Within HSE06 (partly with r²SCAN force constants) + T-matrix and Boltzmann transport, carbon incorporated on the nitrogen sublattice (C_N) in wurtzite indium mononitride (P6_3mc, No. 186) (uncharged, spin moment 1 μ_B per defect, 1e20 defects per cm³) (remark: the same calculation in r2SCAN missed its lab check; leaves out scattering by the defect's spin or reorientation; rough, as its electronic state depends on the k-points) is found to have a lattice thermal conductivity at 300 K (perpendicular to c) of 43.9 W/(m K) and a lattice thermal conductivity at 300 K (along c) of 58.7 W/(m K).